gas-phase reaction SiCl(CH3)3 + Si(NH2)(OSiH3)3 → Si(CH3)3(NHSi(OSiH3)3) + HCl, second reactant: a molecular model of an amino group on oxide; surface modeled: silicon oxynitride
functional: r2SCAN-D4//ωB97X-D3(BJ)
remark: not checked against measurements
reaction enthalpy at 298 K: 37.8 kJ/mol